Simulation summary

Mg3 S3 Se1 Zn1 [Pmm2, orthorhombic], -3% biaxial strain in the (001) plane, other dimensions held / PBE (remark: doubtful) / orientationally averaged effective hole mass (harmonic average) 0.863 mₑ
Li₂AgAl₃O₆ (lithium silver aluminum oxide) [C2/m, monoclinic], -0.8% biaxial strain in the (001) plane / PBE (remark: doubtful) / orientationally averaged effective hole mass (harmonic average) 3.528 mₑ
HfSiO4 [P-4m2] / vdW-DF-C09 / orientationally averaged effective hole mass (harmonic average) 2.977 mₑ
Al4 N1 P3 [P-43m, cubic] / PBE / orientationally averaged effective hole mass (harmonic average) 0.412 mₑ / Hill shear modulus 56.42 GPa / Young's modulus E in the Hill approximation 142.2 GPa / single-crystal elastic constant C11 151.2 GPa / single-crystal elastic constant C12 72.90 GPa
cubic BaTiO3 [Pm-3m], +3.6% shear strain between [110] and [001] / mBJ (remark: doubtful) / orientationally averaged effective hole mass (harmonic average) 1.408 mₑ
Na₃Cu₂F₅ (sodium copper fluoride) [I4/mmm, tetragonal] / PBEsol (remark: doubtful: the gap is so narrow that the bands may be inverted) / orientationally averaged effective hole mass (harmonic average) 4.227 mₑ
fluorite CdF2 [Fm-3m], at 12 GPa / PBEsol / orientationally averaged effective hole mass (harmonic average) 2.854 mₑ
NaI (sodium iodide) [Fm-3m, cubic] / LDA / orientationally averaged effective hole mass (harmonic average) 0.666 mₑ
C1 Si1 [P3m1, trigonal], +3% uniaxial strain along [0001], other dimensions held / PBE / orientationally averaged effective hole mass (harmonic average) 0.611 mₑ; vs expt.: unstrained C1 Si1 (4H, P63mc): hole mass 1 m_e (300 K)
LiLa₄AuO₈ (lithium lanthanum gold oxide) [Cmmm, orthorhombic], +4.5% uniaxial strain along [001] / r²SCAN+D3(BJ) (remark: doubtful) / orientationally averaged effective hole mass (harmonic average) 3.756 mₑ
MoW₃Te₈ (molybdenum tungsten telluride) [Imm2, orthorhombic], -1.5% uniaxial strain along [001] / rev-vdW-DF2 / orientationally averaged effective hole mass (harmonic average) 0.547 mₑ / strain energy 2.341 meV/atom / σ (uniaxial, tension positive) -1.949 GPa
defect chalcopyrite HgGa₂S₄ [I-4, tetragonal], +1% uniaxial strain along [001] / PBE+D3(BJ) / orientationally averaged effective hole mass (harmonic average) 0.401 mₑ
Li1 O4 P1 Zn1 [I-4, tetragonal] / PBE / orientationally averaged effective hole mass (harmonic average) 2.829 mₑ
monoclinic InGaO3 [C2/m], +0.8% biaxial strain in the (001) plane / PBEsol (remark: doubtful) / orientationally averaged effective hole mass (harmonic average) 1.863 mₑ
H8 In1 Li3 N4 [I-4, tetragonal] / vdW-DF-C09 / orientationally averaged effective hole mass (harmonic average) 2.388 mₑ
Ba₂ZrTiO₆ (barium zirconium titanium oxide) [P4/mmm, tetragonal] / PW91 / orientationally averaged effective hole mass (harmonic average) 1.271 mₑ